Calculated properties

Calculations on K₂CaBr₄ (C2/m, monoclinic) with DFT-r2SCAN yield an energy of formation of -2.23 eV/atom.
Calculations on YScIr (Pnma) with DFT-r2SCAN yield an energy of formation of -0.87 eV/atom.
Calculations on B₂CV₆ (R3̄, rhombohedral) with DFT-r2SCAN yield an energy of formation of -0.35 eV/atom.
With DFT-r2SCAN, we obtain for In₄AlGaP₂Bi₄ (C222, orthorhombic) an energy of formation of -0.10 eV/atom.
With r2SCAN+D3(BJ), we obtain for U₂SO₃Cl₄ (R3m, rhombohedral) an energy of formation of -2.23 eV/atom.
Calculations on Ti4CoCu3 (I4mm) with DFT (LDA) (remark: doubtful: it includes the strain energy of another functional's geometry) yield an energy of formation of -0.14 eV/atom.
With MACE-MPA-0 (machine-learned potential), we obtain for Hf₇NbIn₄ (Cm, monoclinic) an energy of formation of -0.13 eV/atom.
With r2SCAN-L, we obtain for FeCoPt₂O₆ (Cmmm, orthorhombic) (remark: doubtful: it includes the strain energy of another functional's geometry) an energy of formation of -0.87 eV/atom.